DFT results

Task: estimate the r2SCAN result for CeIrPt (Imma).
Answer: formation energy -0.9 eV per atom

Q: What does SevenNet-0 (machine-learned potential) give for MgCu₄P₂ (P4₂/mnm) (-1.6% biaxial strain in the (001) plane)?
A: The energy relative to the unstrained cell is 2.788 meV/atom and the mean in-plane stress, positive in tension is -2.118 GPa.

Task: estimate the OFR2 result for Ta₄Pt (I4/m).
Answer: density of states within about 0.4 eV of the Fermi level 0.751 states/eV per atom

Task: estimate the PBEsol result for Er4PSb3 (Cmmm).
Answer: volume 27 Å³ per atom

Q: What does PBEsol give for Ni₂AgAu (P2/m)?
A: The bulk modulus is 177 GPa.

Q: What does r2SCAN give for CaSWO6 (P3)?
A: The shear modulus (Hill average) is 27.33 GPa, the Young's modulus (Hill average) is 71.05 GPa, the elastic constant C11 is 114.0 GPa, the elastic constant C12 is 57.09 GPa and the elastic constant C13 is 39.80 GPa.

Q: What does HSE06 give for MgCd2Zn2Se5 (I-4m2) (on the lattice of MgHg2Zn2Se5)?
A: The mean distance to the nearest neighbour is 2.551 Å and the mean distance from the Cd site to its 4 nearest neighbours is 2.647 Å.

Q: What does r²SCAN+D4 give for RbO₂Cl (Cmcm) (-0.5% biaxial strain in the (001) plane)?
A: The lowest optical phonon at the zone centre (negative if imaginary) is 27.81 cm⁻¹, the mean electronic relative permittivity is 2.496 and the long-wavelength refractive index (mean over directions) is 1.580.